{"compound": "gaseous SbCl(NHMe)", "system": "name: chloro(methylamido)antimony", "method": "ωB97M-V//ωB97X-D3(BJ)", "remark": "not checked against measurements", "adiabatic ionization energy [eV]": 7.05}
{"compound": "EI fragmentation PH + e⁻ → H⁺ + P + 2e⁻ in the gas phase", "method": "r2SCAN-D4//ωB97X-D3(BJ)", "remark": "not checked against measurements", "thermochemical threshold energy at 0 K [eV]": 16.71}
{"compound": "gas-phase reaction Mo(PhEt)2 → Mo(PhEt) + PhEt", "system": "PhEt: ethylbenzene", "method": "a collision-limit estimate on PBE0-D3(BJ) with Lindemann falloff", "remark": "not checked against measurements", "log10 of an upper bound on the rate constant in s⁻¹ (300 °C, in 100 Pa of N2)": -11.1}
{"compound": "HI on CsCl-structured RuSi(110), mixed Ru/Si termination", "method": "rev-vdW-DF2", "remark": "this method missed its lab check on binding energies", "harmonic free energy of adsorption at 10 Pa (200 °C) [eV]": 0.51, "harmonic free energy of adsorption at 10 Pa (300 °C) [eV]": 0.72, "harmonic free energy of adsorption at 10 Pa (400 °C) [eV]": 0.93}